Simulation summary

HSE06 run on orthorhombic Nb₅Ir₇ (space group Pmm2) finished: density of states within about 0.4 eV of the Fermi level = 0.637 states/eV per atom